First-principles data

GGA-PBEsol gives the (110) surface of ScInN2 (P4/mmm) (4.5 Å film) an electron affinity of 3.8 eV. PBE+D3(BJ) gives GeSiN2O(100) surface (P21, #4) (19.2 Å film) an electron affinity of 3.8 eV. GGA-PBEsol predicts that hexagonal cadmium(II) telluride(11-20) surface (6.9 Å film) has an electron affinity of 3.6 eV. Measurements on CdTe (zinc blende, F-43m) find an electron affinity of 4.3 eV. HSE06@PBE predicts that a sheet of ZrSeS2 (Pm) (1 layer) (remark: doubtful) has an electron affinity of 4.3 eV. GGA-PBE predicts that Al3As2Sb(100) surface (Imm2, #44) (4.1 Å film) has an electron affinity of 3.5 eV. HSE06@PBE predicts that the (11-20) surface of InGaAlAs3 (P3m1) (4.1 Å film) has an electron affinity of 3.4 eV. GGA-PBEsol gives the (100) surface of InGaAlSb3 (Imm2) (4.4 Å film) an electron affinity of 4.0 eV. LAK gives a 2D sheet of BiSb3Se2Te4 an electron affinity of 4.1 eV. HSE06@PBE predicts that Ga2AlAsSb2(100) surface (Imm2, #44) (8.6 Å film) has an electron affinity of 3.9 eV. GGA-PBE predicts that Si2GeSn(11-20) surface (P3m1, #156) (6.1 Å film, hydrogen-capped) has an electron affinity of 3.2 eV. LDA gives a 2D sheet of 2H-WSSe (P63mc, #186) (1 layer) (remark: doubtful) an electron affinity of 3.5 eV. revPBE predicts that a 2D sheet of As2Sb2SeS5 (remark: doubtful) has an electron affinity of 4.6 eV. GGA-PBE gives perovskite yttrium orthochromite(100) surface (8.4 Å film) (remark: not the ground state) an electron affinity of 3.5 eV. GGA-PBE gives the (100) surface of YSc2InN4 (I-4m2) (11.6 Å film) an electron affinity of 2.7 eV. GGA-PBE predicts that InGa2Al2Sb5(11-20) surface (R3m, #160) (8.8 Å film) has an electron affinity of 4.0 eV. HSE06@PBE predicts that NaSbTe2(11-20) surface (P3m1, #156) (13.0 Å film) (remark: doubtful: the cells may differ in a second way, such as a distortion that only some of them made, so their differences needn't come from the stated change) has an electron affinity of 4.3 eV. r²SCAN predicts that Al5P3As2(100) surface (Imm2, #44) (5.9 Å film) has an electron affinity of 5.1 eV. LDA gives the (111) surface of diamond-cubic Ge (Fd-3m) (16.6 Å film, hydrogen-capped) an electron affinity of 3.4 eV. HSEsol gives a 2D sheet of WMoSe4 (C2/m, #12) (1 layer) an electron affinity of 3.7 eV. r²SCAN+rVV10 predicts that a sheet of LiBiCl2Br2 (Cmmm) (5 layers) has an electron affinity of 4.0 eV. LDA gives the (11-20) surface of CuPt-ordered Ga2PAs (R3m) (4.0 Å film) an electron affinity of 4.4 eV. r²SCAN predicts that the (100) surface of tetragonal YOF (P4/nmm) (3.8 Å film) has an electron affinity of 1.1 eV. GGA-PBE predicts that Ge3Sn(10-10) surface (P-3m1, #164) (3.6 Å film, hydrogen-capped) has an electron affinity of 3.6 eV. GGA-PBEsol predicts that a 2D sheet of Hf2Zr2S4TeSe3 has an electron affinity of 5.2 eV.